First-principles data

formula; case; functional; remark; Zr 3d binding-energy shift from gaseous ZrF4 (Fermi-level reference for the solid, vacuum-level reference for the gas) [eV]
orthorhombic Hf0.5Zr0.5O2 between TiN(111) electrodes; "Zr atom (bonded to 4 O at 2.20 to 2.29 Å and 1 N at 2.27 Å; bonded to the added N; 2.4 Å into the orthorhombic Hf0.5Zr0.5O2 from the electrode's outer plane that the polarization points towards) at interstitial N (1.4 Å outside the electrode's outer plane that the polarization points towards) in a stack"; LAK ΔSCF on r2SCAN geometries; "atoms' shifts narrowly missed their lab check; one small model of the interface; the stack's own moments are left out; the oxide's binding energies are probably too high"; -11.01